Simulation summary

According to B2GP-PLYP-D3(BJ)//ωB97X-D3(BJ), the gas-phase electron-impact dissociative ionization e + GeBr4 → GeBr3⁺ + Br + 2e (remark: not checked against measurements) has a thermochemical threshold energy at 0 K of 11.13 eV.